With GGA-PBEsol, we obtain for the (331) surface of NiSi2 in Fm-3m (no spin) a γ_surf of 1.4 J m⁻².